Calculated properties

crystal	symmetry	system	method	remark	result
a-InGaZnO (In:Ga:Zn = 4:2:3)	-	In atom (with a share of the trapped electrons; neighbours O at 2.06, 2.09 and 2.24 Å; nearest metal Ga at 2.66 Å; 3.84 Å from the defect) at an O vacancy holding one H (charge -1; as H on metal; the missing O was bonded to 2 In and 1 Ga; nearest metals Ga at 1.7 Å, In at 2.1 Å, Zn at 2.7 Å, In at 3.4 Å and Zn at 3.5 Å)	HSE06 ΔSCF on r2SCAN geometries	not checked against measurements; a learned potential made the glass; it may ionize in a larger cell; metals trap two of the electrons, and in HSE06 such forms are almost never as stable as charge +1; includes a lasting rearrangement of the glass; without the cell's charged background, about 0.2 eV higher per unit of positive charge	XPS chemical shift ΔEb of the In 3d level relative to its mean in the defect-free film -0.62 eV
Al6Re	Cmcm	-	r²SCAN	not checked against measurements	energy of formation of a Schottky defect per formula unit in the dilute limit 8.64 eV; antisite pair formation energy (non-interacting defects) 3.19 eV; formation energy of an Al Frenkel pair (isolated vacancy and interstitial) 2.53 eV; formation energy of an Re Frenkel pair (isolated vacancy and interstitial) 3.96 eV
(OH + H)/Ge(100)-(2×1) (one pair on each dimer, every OH on the same side of the row)	-	etch step (*Ge)2(*GeH)Ge(OH) + HCl(g) → (*Ge)2(*GeH)GeCl + H2O(g) (HCl replacing OH), at the Ge that starts bonded to O at 1.80, Ge at 2.44, Ge at 2.45 and Ge at 2.52 Å, whose 1.80 Å bond breaks, 1.28 nm² cell	rev-vdW-DF2//r2SCAN+rVV10	not checked against measurements	energy of the separated products relative to the separated reactants -0.64 eV; reaction energy from separated reactants to adsorbed products -1.22 eV; E_des of the gaseous product 0.59 eV
H-transfer step from adsorbed CHF2 to the Ir(211) surface, CHF2* → CF2* + H*	-	-	harmonic transition-state theory on rev-vdW-DF2	this method missed its lab check on barriers; the saddle is mainly another motion than the bond's breaking	log10(k1/s⁻¹), forward step, T = 200 °C 10.4; log10(k1/s⁻¹), forward step, T = 300 °C 10.7; log10(k1/s⁻¹), forward step, T = 400 °C 11.0; lg(k_rev/s⁻¹) at 300 °C, site-normalised, unit coverages 3.3
gas-phase dissociative electron attachment e⁻ + Sn(allyl)Cl3 → SnCl3⁻ + allyl	-	-	PBE0-D3(BJ)//ωB97X-D3(BJ)	not checked against measurements	thermochemical onset at 0 K -1.88 eV
4H-SiC (space group P6₃mc) in which Te replaces 6.25% of the C atoms (3.0×10²¹ cm⁻³)	-	ordered array of neutral impurities on hexagonal (h) sites, 4 nearest-neighbor Si, pure host's r2SCAN lattice, local symmetry 3m, spin-orbit coupling neglected	TASK on r2SCAN geometries	not checked against measurements; another form is close in energy, and other methods may prefer it	calculated E_LUMO − E_HOMO of the doped cell over the sampled k-points 0.754 eV
β-Si3N4(0001) with 6.0 OH/nm² and 6.0 NH/nm²	-	MoO2Br2 adsorbed, in-plane cell area 1.50 nm²	HSE06-D3(BJ)//r2SCAN+rVV10	not checked against measurements; the slab has a lower form	ΔE_ads for the molecularly adsorbed state (negative = stable) -0.91 eV
C at the Σ11 (113)[1-10] symmetric tilt grain boundary in fcc Cu	-	1.18 solute atoms per nm²	r²SCAN	this method missed its lab check	strongest-binding-site segregation energy, relative to the most stable site in bulk Cu (negative if bound) -0.76 eV
borosilicate glass with four B to 15 Si (modelled as Si30B8O72)	-	one H2 molecule, at one cell's lowest site, centred 2.98 Å from the nearest atom of the undisturbed glass, closest contact H to O 2.68 Å	r2SCAN on r2SCAN+rVV10 geometries	not checked against measurements; the glass is a bond-switching model	solution energy (relative to the free gas, negative if bound) -0.04 eV
amorphous HfO2 with 6.7 OH groups/nm²	-	surface Hf atom (bonded to 6 O, and to O of the adsorbate; 3.3 Å below the adsorbate-free surface's top heavy atom) beside intact adsorbed Si(OEt)4, coverage 0.84 × 10¹⁴ cm⁻²	PBEsol ΔSCF on r2SCAN+rVV10 geometries	its lab check passed, but had no case like this; one small patch, and a learned potential made the glass; its calibration, in a metal, may not carry over; a bond of the surface opens; less sure for a transition metal in a compound	BE(Hf 4f7/2) relative to E_vac of the surface prior to adsorption (single-line experimental calibration) 20.62 eV
amorphous SiBCN containing 8 atomic percent hydrogen (modeled as Si28B24N54C8H10)	-	reaction B-C + H2 → B-H + H-C of one molecule with one B-C bond, attack on B (linked to 2 N, 1 C) with C leaving (linked to 2 B, 2 Si, at 108°/113°/114° to the breaking bond), for one representative linkage of 1.57 Å	r2SCAN on r2SCAN+rVV10 geometries	barely checked against measurements; the glass is a bond-switching model; other bonds change too; this glass's gap and easiest reactions may be those of defects; probably about 0.2 eV too low, to judge by coupled cluster on molecules	reaction barrier measured from the free molecule and the empty glass 2.06 eV; activation barrier ΔE‡ referenced to the molecule's most stable precursor state at the bond 1.57 eV
reaction Ta((CH3)3CN)* → Ta(CH3C(CH2)(CH3)N)* + H* on Si-terminated TaSi2(10-12)	-	-	harmonic transition-state theory on RPBE//rev-vdW-DF2	the barrier may be too low, as DFT didn't follow the whole path	log10(k1/s⁻¹), forward step, T = 200 °C 4.0; log10(k1/s⁻¹), forward step, T = 300 °C 5.6; log10(k1/s⁻¹), forward step, T = 400 °C 6.7; lg(k_rev/s⁻¹) at 300 °C, site-normalised, unit coverages 4.1
diamond cubic elemental silicon	Fd-3m	substitutional Ga impurity neighboring a substitutional In impurity (Ga_Si–In_Si), charge -1, spin 1/2, about C3v symmetry, nucleus: Si with 3 Si at 2.33 to 2.34 Å and 1 In at 2.52 Å, 4.2 Å from the atom with the most spin, mean of 3 alike	PBEsol on HSE06 geometries	the isotropic part lacks core polarization	isotropic HFCC of ²⁹Si -5.40 MHz; anisotropic HF interaction constant b for ²⁹Si (defined by A∥ = a + 2b) -3.30 MHz
neutral O atom interacting with a neutral W atom in vacuum	-	lowest state found, classical two-body scattering using the repulsive portion of V(R), COM collision energy	scalar-relativistic LDA	not checked against measurements	diffusion cross section at 100 eV 2.68 Å²; diffusion cross section at 300 eV 1.71 Å²; diffusion cross section at 1000 eV 0.911 Å²; diffusion cross section at 3000 eV 0.445 Å²
a-InGaZnO (In:Ga:Zn = 2:2:1)	-	Ga atom (bonded to 5 O; to 4 O without the defect; 3.45 Å from the defect) at interstitial H (charge -1; as a hydroxyl; nearest metals Ga at 2.5 Å, In at 2.7 Å, Ga at 3.2 Å, In at 3.2 Å and Ga at 3.5 Å)	HSE06 on r2SCAN geometries	such values missed their lab check; a learned potential made the glass; it may ionize in a larger cell; metals trap two of the electrons, and in HSE06 such forms are almost never as stable as charge +1; includes a lasting rearrangement of the glass	⁷¹Ga NMR quadrupolar coupling parameter C_Q -26.9 MHz
hydroxylated m-ZrO2(-111) with 4.5 bridging OH/nm²	-	reaction O-H* + Si(nPr)(OMe)3 → O-Si(nPr)(OMe)2* + MeOH (Si(nPr)(OMe)3 = trimethoxy(propyl)silane), 1.33 nm² supercell, gas pressure 10 Pa	transition-state theory on r2SCAN+rVV10	this method missed its lab check on sticking probabilities	log10 of the back-reaction rate constant in s⁻¹ at 250 °C 8.2; log10 of the reaction probability at 250 °C 0.0
gaseous CF3OCF3	-	name: bis(trifluoromethyl) ether	binary-encounter-Bethe (BEB) theory on Hartree-Fock orbitals with an ωB97M-V threshold	not checked against measurements	total EI cross section (15 eV) 0.0294 Å²; total EI cross section (20 eV) 0.365 Å²; total EI cross section (30 eV) 2.75 Å²; total EI cross section (50 eV) 6.20 Å²; total EI cross section (70 eV) 7.93 Å²; total EI cross section (100 eV) 8.93 Å²
the gas-phase dissociative ionization e⁻ + SiH(NMe2)2 → SiH(NMe2)⁺ + NMe2 + 2 e⁻	-	-	CCSD(T)//ωB97X-D3(BJ)	not checked against measurements	thermochemical onset at 0 K 10.27 eV
zinc-blende indium(III) arsenide	-	Ge-on-As substitution (Ge_As), defects of charge -1 at 1×10²⁰ cm⁻³, 300 K, single-mode relaxation time approximation, no scattering by free electrons or holes	HSE06 (partly with r2SCAN force constants) + T-matrix and Boltzmann transport	the same calculation in r2SCAN missed its lab check on dopants that give free carriers; the defect's scattering is probably a little low; the change in the bonds probably reaches beyond the atoms calculated	frequency below which phonons contribute 50% of κL 1.1 THz; mean free path below which phonons carry 50% of the heat 460 nm
methylated amorphous SiO2 with 2.8 Si-CH3/nm² and 1.4 OH/nm² (model of SiOCH)	-	reaction O-H* + Ru(EtCp)(dmpd) → O-Ru(EtCp)* + Hdmpd (Ru(EtCp)(dmpd) = (2,4-dimethylpentadienyl)(ethylcyclopentadienyl)ruthenium), in-plane cell area 1.45 nm²	HSE06-D3(BJ)//r2SCAN+rVV10	r2SCAN+rVV10 missed its lab check on barriers; one patch of a glass that a learned potential made; the saddle may be that of another motion; the slab may have a lower form	ETS − EIS, with the adsorbed state as initial state (IS) 1.37 eV; transition-state energy relative to the separated reactants 0.33 eV
Ag	Fm-3m	step along [001] on the (110) surface, unreconstructed, one layer high, from the vicinal (650) surface with terraces 15.8 Å wide	RPBE on rescaled PBEsol geometries	the same calculation in r2SCAN+rVV10 missed its lab check; not converged with the slab's thickness or the k-mesh	formation energy per step-edge period 38 meV; step energy per unit length 9.0 meV/Å
amorphous Si4O5N2	-	reaction Si-O + NH3 → Si-NH2 + H-O of one molecule with one Si-O bond, at one 1.67 Å bond picked for a low transition state and for a low product, with the attacked Si bonded to 3 O and 1 N, and the leaving O to 2 Si at an angle of 91° to the bond, before the molecule comes	r2SCAN+rVV10	a learned potential made the glass	QTAIM charge of the attacked Si center 3.21 e; Bader charge on the leaving O atom -1.62 e
gas-phase ion-pair formation e⁻ + SbMe2(SMe) → SbMe2⁺ + SMe⁻ + e⁻	-	-	PBE0-D3(BJ)//ωB97X-D3(BJ)	not checked against measurements	thermochemical onset at 0 K 8.35 eV
amorphous In-Ga-Zn oxide (In:Ga:Zn = 3:1:2)	-	Zn atom (bonded to 4 O at 1.93 to 1.98 Å), defect-free, quenched sample 6	r²SCAN	such values missed their lab check; a learned potential made the glass; the sign means little, as η is near 1	zinc-67 quadrupolar coupling C_Q -20.2 MHz; quadrupole asymmetry parameter η 0.94